Simulation summary

Task: estimate the r2SCAN+rVV10 result for structurally rearranged OH-functionalized amorphous InGaZnO₄ that has adsorbed 5.2 HCl molecules per square nanometer (1.16 nm² cell) (remark: a rebuilt layer, which a real surface needn't reach; from a provisional projection; one patch of a glass that a learned potential made).
Answer: mean ICOHP of the intact back bonds to Ga, In, Zn before the modification (surface O bonded to 1 H of the added atoms) -4.76 eV and mean ICOHP of the intact back bonds to Ga, In, Zn after the modification (surface O bonded to 1 H of the added atoms) -3.37 eV